Calculated properties

crystal & space group & system & functional & remark & Huang Rhys factor (charge -1, from the geometry of charge -2) & effective phonon energy (charge -1, along the -1/-2 configuration coordinate) [meV] & Huang Rhys factor (charge -2, from the geometry of charge -1) & effective phonon energy (charge -2, along the -1/-2 configuration coordinate) [meV] & emission width at 0 K (electron capture at charge -1) [eV] & emission width at 0 K (hole capture at charge -2) [eV] \\
\hline
alpha-quartz SiO2 & P3221 & Ag on Si's site, net spin 0 μB at charge -1 and 1 μB at charge -2 & HISS & a lower electronic state was found; one vibration describes it poorly; such values missed their lab check & 73 & 15 & 88 & 17 & 0.50 & 0.51 \\